Mo₄ZnSiC₂ [#187]; SOGGA11; volume: 13 Å^3/atom
NbRhCo₂ [#123]; LDA; Debye temperature (elastic): 550.0 K